DFT results

With HSE06, we obtain for K2YO6I (Fm-3m) a computed Eg^dir of 4.435 eV.
Calculations on LiAgPb2I6 (R3) (at 4 GPa) with PBEsol yield a computed Eg^dir of 2.369 eV.
Calculations on Na2CdZn3AlGaSe8 (P1) with HSE06 yield a computed Eg^dir of 2.490 eV and a hole effective mass (harmonic mean over directions) of 0.505 m0.
Calculations on MgScNO (P4/mmm) (+1.2% uniaxial strain along [001]) with HSE06 yield a computed Eg^dir of 1.972 eV.
Calculations on stannite Cu2CdSiTe4 (I-42m) (ε_biax = +1.5% in the (001) plane, all other strains zero) with evGW@r²SCAN yield a computed Eg^dir of 1.030 eV.
Calculations on SrSnF6 (P312) with LDA yield a computed Eg^dir of 5.484 eV.
Calculations on BiInO3 (Pna21) (+2.4% biaxial strain in the (001) plane) with LDA yield a computed Eg^dir of 2.680 eV.
Calculations on yttrium indium oxide (Pnma) (under biaxial strain of -0.8% in the (010) plane) with HSE06 yield a computed Eg^dir of 4.326 eV.
With DD-RSH-CAM+SOC, we obtain for Tl2CdZnF6 (P4/mmm) (under biaxial strain of +1.2% in the (001) plane) a computed Eg^dir of 6.567 eV.
Calculations on ZrTiPt2Si2 (P-4m2) (under biaxial strain of -4.5% in the (001) plane) with PBEsol yield a computed Eg^dir of 0.913 eV.
With MS0, we obtain for MgInAlO4 (R3m) (+3% uniaxial strain along [0001], other dimensions held) a computed Eg^dir of 3.236 eV.
With LDA, we obtain for SrPb5S6 (C2/m) (at 1.5 gigapascals) a computed Eg^dir of 0.872 eV.